First-principles data

Calculations on a free-standing 2D crystal of InTe (two layers, turned 180°, Te over In) with optB86b-vdW yield an E_vac − E_VBM of 5.21 eV.
With PBE+D3(BJ), we obtain for a free-standing 2D crystal of InSbSeTe2 (remark: doubtful) an E_vac − E_VBM of 5.33 eV.
With DFT-r2SCAN, we obtain for a free-standing 2D crystal of SnSe2 (two layers, parallel, Se over a deeper Se) an E_vac − E_VBM of 6.26 eV.
Calculations on a sheet of MgI2 with DFT-HSE06 yield an E_vac − E_VBM of 7.02 eV.
With r2SCAN+D3(BJ), we obtain for a free-standing 2D crystal of SnS2 (two layers, parallel, S over Sn) an E_vac − E_VBM of 7.05 eV.
Calculations on a free-standing 2D crystal of MoTe2 with rev-vdW-DF2 yield an E_vac − E_VBM of 5.09 eV.
With r2SCAN+D3(BJ), we obtain for a free-standing 2D crystal of GaS (two layers, turned 180°, S over a hollow) an E_vac − E_VBM of 6.23 eV.
With HSE06@PBE, we obtain for a sheet of BiSbSTe2 (two layers, turned 180°, Te over Sb) (remark: doubtful) an E_vac − E_VBM of 5.02 eV.
With DFT-r2SCAN, we obtain for a free-standing 2D crystal of ZrSSe (remark: doubtful) an E_vac − E_VBM of 6.16 eV.
With PBEsol+D3(BJ), we obtain for a sheet of Al2TeSe (remark: doubtful) an E_vac − E_VBM of 5.23 eV.
Calculations on a free-standing 2D crystal of WTe2 (two layers, turned 180°, Te over W) with rev-vdW-DF2 yield an E_vac − E_VBM of 4.87 eV.
With optB88-vdW, we obtain for a free-standing 2D crystal of MoSTe (remark: doubtful) an E_vac − E_VBM of 4.41 eV.
With DFT-PBE, we obtain for a sheet of PtO2 (two layers, parallel, O over a deeper O) an E_vac − E_VBM of 6.92 eV.
With revPBE+D3(BJ), we obtain for a sheet of Bi2Te2Se (two layers, turned 180°, Te over Te) an E_vac − E_VBM of 5.09 eV.
Calculations on a free-standing 2D crystal of GaSe with PBEsol+D3(BJ) yield an E_vac − E_VBM of 5.81 eV.
With DFT-PBE, we obtain for a free-standing 2D crystal of PtS2 (two layers, parallel, S over S) an E_vac − E_VBM of 6.03 eV.